Computed values

Q: What does CCSD(T)//PBE0-D3(BJ) give for the gas-phase reaction CH3C(CH2)NC(CH3)NCCH2 → CH3C(NH)NCCH2 + CH2CCH2 (remark: not checked against measurements)?
A: The heat of reaction, ΔH, at 298 K is 136.8 kJ mol⁻¹.